Computed values

According to PBE+D3(BJ), AlInGa2Sb3As (space group No. 6) (remark: doubtful: it includes the strain energy of another functional's geometry) has an energy of mixing from AlInGa2Sb4 and AlInGa2As4 in the Pm structure of 28.43 meV/atom.

According to DFT-HSE06, AlInGa2Sb2As2 (space group No. 6) (remark: doubtful: it includes the strain energy of another functional's geometry) has an energy of mixing from AlInGa2Sb4 and AlInGa2As4 in the Pm structure of 27.61 meV/atom.